DFT results

## densified amorphous SiO2, one CH4 molecule, at one cell's bottleneck, in a ring of 10 Si and 10 O atoms, centred 2.04 Å from the nearest atom of the undisturbed glass, closest contact H to O 2.18 Å
rev-vdW-DF2 on r2SCAN+rVV10 geometries results
remark: not checked against measurements; the glass is a bond-switching model
ETS − E_gas for permeation (TS: highest point of the easiest path through the glass, gas: free-gas reference state): 2.21 eV
percolation barrier for diffusion through the glass, measured from the deepest site: 2.32 eV

## OSG network (SiCOH) of composition Si27C18O45H54 with 1.5 silicon atoms per CH3 group, one NH3 molecule
PBE0-D3(BJ) on r2SCAN+rVV10 geometries results
remark: not checked against measurements; the glass is a bond-switching model; in some cells a lower path may be missing, or what the saddle joins is unconfirmed, or the barrier is only a lower bound for its path, or the top is approximate, as no saddle converged
median of ETS − E_gas for permeation over 5 cells (TS: highest point of the easiest path through the glass, gas: free-gas reference state): -0.02 eV
energy barrier for diffusion along the easiest path through the glass (highest point minus lowest-energy site, median of 5 supercells): 0.36 eV